| Compound | Case | Theory | Remark | Result |
|---|---|---|---|---|
| a-HfO2 with an OH site density of 6.7 sites/nm² | tetrakis(dimethylamido)hafnium adsorbed on a full inhibitor layer of benzotriazole (bound by benzotriazole + OH* → C6H4N3* + H2O; 4.2 per nm²), less one molecule per cell,, 1.19 nm² supercell | rev-vdW-DF2//r2SCAN+rVV10 | not checked against measurements; one patch of a glass that a learned potential made | molecular E_ads, negative for exothermic adsorption -0.69 eV |
| clean (100) surface of TiN | Mo(CO)6 adsorbed on a full inhibitor layer of benzenethiol (bound by PhSH → C6H5S* + ½ H2; 2.8 per nm²), 1.78 nm² supercell | transition-state theory on rev-vdW-DF2//r2SCAN+rVV10 | not checked against measurements; its electronic state is in doubt; with estimated vibrations | log10[k_des,mol (s⁻¹)] at 150 °C 12.7 |